## Al2CuZr (P4/mmm, No. 123)
GGA-PBEsol results
electronic density of states near the Fermi level (within about 0.2 eV): 0.394 states/eV per atom
⟨vF⟩: 5.447 10⁵ m/s
Voigt–Reuss–Hill shear modulus: 77.22 GPa
E_VRH: 190.7 GPa
stiffness matrix element C11: 201.6 GPa
stiffness matrix element C12: 79.89 GPa

## PdOsP (F-43m, No. 216)
r²SCAN+SOC results
electronic density of states near the Fermi level (within about 0.2 eV): 0.379 states/eV per atom
⟨vF⟩: 7.665 10⁵ m/s

## Pd5Hf (Cmmm, No. 65)
optB88-vdW results
electronic density of states near the Fermi level (within about 0.2 eV): 0.365 states/eV per atom

## ScLaSb (I4/mmm, No. 139)
vdW-DF-cx results
electronic density of states near the Fermi level (within about 0.2 eV): 1.456 states/eV per atom

## Ni6SiAs (P4/mmm, No. 123), on the lattice of Ni6SiSb
vdW-DF-C09 results
remark: doubtful: the average over energy may be far from the value at the Fermi level itself, and can even change the other way
electronic density of states near the Fermi level (within about 0.2 eV): 0.692 states/eV per atom

## Sn2Si3C4Ge (P3m1, No. 156), +1% uniaxial strain along [11-20]
LAK results
electronic density of states near the Fermi level (within about 0.2 eV): 0.082 states/eV per atom

## SnAu2MgSr (I-4m2, No. 119)
TPSS results
electronic density of states near the Fermi level (within about 0.2 eV): 0.527 states/eV per atom

## RuO2 (P42/mnm), -1.5% biaxial strain in the (001) plane
r²SCAN results
electronic density of states near the Fermi level (within about 0.2 eV): 0.482 states/eV per atom
strain energy: 6.724 meV atom⁻¹
avg. in-plane stress (+ = tension): -7.108 GPa

## ZnCaSi (P6_3/mmc, No. 194)
PBEsol+U results
electronic density of states near the Fermi level (within about 0.2 eV): 0.246 states/eV per atom

## Ru3Ir5 (P4/mmm, No. 123)
GGA-PBEsol results
remark: doubtful
electronic density of states near the Fermi level (within about 0.2 eV): 0.883 states/eV per atom

## Ni6Te3Se (R3, No. 146)
r²SCAN results
electronic density of states near the Fermi level (within about 0.2 eV): 0.373 states/eV per atom

## Nb2Ru (P-3m1)
GGA-PBEsol results
electronic density of states near the Fermi level (within about 0.2 eV): 0.489 states/eV per atom
Voigt–Reuss–Hill shear modulus: 97.34 GPa
E_VRH: 256.7 GPa
stiffness matrix element C11: 356.8 GPa
stiffness matrix element C12: 163.9 GPa
stiffness matrix element C13: 184.7 GPa

## PbTe2 (I4/mcm, No. 140), +4.5% shear strain between [110] and [001]
r²SCAN+rVV10 results
electronic density of states near the Fermi level (within about 0.2 eV): 0.062 states/eV per atom

## Pd4Ge (Cmmm, No. 65)
HSE results
electronic density of states near the Fermi level (within about 0.2 eV): 0.273 states/eV per atom
Voigt–Reuss–Hill shear modulus: 51.87 GPa
E_VRH: 140.2 GPa
Poisson's ratio from the Hill-averaged bulk and shear moduli: 0.352
polycrystalline longitudinal elastic wave velocity vl: 4.651 km/s
polycrystalline shear wave velocity: 2.224 km/s

## Pt4Hf (I4/m, No. 87), on the lattice of VPt4
HSEsol results
electronic density of states near the Fermi level (within about 0.2 eV): 0.629 states/eV per atom

## MoW (P2_1/m, No. 11)
r²SCAN results
electronic density of states near the Fermi level (within about 0.2 eV): 0.480 states/eV per atom
⟨vF⟩: 7.784 10⁵ m/s
direction-averaged ωp: 7.907 eV
⟨ρλ⟩ (orientational average): 7.345 10⁻¹⁶ Ω m²
ΔE relative to Cmmm: 1.18 meV atom⁻¹

## ScY2MgC (P4/mmm, No. 123)
LDA results
electronic density of states near the Fermi level (within about 0.2 eV): 1.022 states/eV per atom

## GaYH6 (R-3m, No. 166)
LDA results
electronic density of states near the Fermi level (within about 0.2 eV): 0.106 states/eV per atom

## Ga2Al4Ca3 (P-62m, No. 189)
r²SCAN results
remark: doubtful
electronic density of states near the Fermi level (within about 0.2 eV): 0.328 states/eV per atom

## GaZnHf2 (P4/mmm, No. 123)
r²SCAN results
electronic density of states near the Fermi level (within about 0.2 eV): 0.696 states/eV per atom
⟨vF⟩: 3.840 10⁵ m/s
direction-averaged ωp: 4.427 eV
basal-plane Drude plasma energy ħω_p: 5.033 eV
ħω_p,c: 2.850 eV
⟨ρλ⟩ (orientational average): 11.46 10⁻¹⁶ Ω m²

## SnInAg2Sb2 (R3m, No. 160), -2.25% uniaxial strain along [0001], other dimensions held
r²SCAN results
electronic density of states near the Fermi level (within about 0.2 eV): 0.351 states/eV per atom
strain energy: 2.965 meV atom⁻¹
stress along the uniaxial loading direction (positive for tension): -1.692 GPa

## VW (Pm-3m, No. 221)
r²SCAN+rVV10 results
electronic density of states near the Fermi level (within about 0.2 eV): 0.808 states/eV per atom
⟨vF⟩: 5.841 10⁵ m/s

## La4AsPBr4 (C2/m)
r²SCAN+D3(BJ)-ATM results
electronic density of states near the Fermi level (within about 0.2 eV): 0.342 states/eV per atom

## SnCSi (Imm2)
r²SCAN results
electronic density of states near the Fermi level (within about 0.2 eV): 0.187 states/eV per atom

## PdRuAl2 (Fm-3m, No. 225), on the lattice of Hf2RuPd
optB88-vdW results
electronic density of states near the Fermi level (within about 0.2 eV): 0.541 states/eV per atom

## VHf2Se4Te2 (P3m1, No. 156)
r²SCAN results
electronic density of states near the Fermi level (within about 0.2 eV): 0.301 states/eV per atom
spin polarization P close to the Fermi level: 65.21 %
max. atomic spin moment ms: 1.583 Bohr magnetons

## CuCa2O3 (Immm, No. 71)
vdW-DF-cx results
electronic density of states near the Fermi level (within about 0.2 eV): 0.120 states/eV per atom

## Ta3W2Nb (Cmm2)
HISS results
electronic density of states near the Fermi level (within about 0.2 eV): 0.724 states/eV per atom

## TiTa2Si2C5 (P3m1)
LDA results
electronic density of states near the Fermi level (within about 0.2 eV): 0.344 states/eV per atom

## CuNbTi (P4/nmm, No. 129)
WC results
electronic density of states near the Fermi level (within about 0.2 eV): 0.911 states/eV per atom

## Au3Sr (R-3m, No. 166)
r²SCAN+D4 results
electronic density of states near the Fermi level (within about 0.2 eV): 0.277 states/eV per atom
⟨vF⟩: 8.171 10⁵ m/s

## Ni4RhW (F-43m, No. 216)
r²SCAN results
electronic density of states near the Fermi level (within about 0.2 eV): 0.987 states/eV per atom
direction-averaged ωp: 3.118 eV
⟨ρλ⟩ (orientational average): 10.72 10⁻¹⁶ Ω m²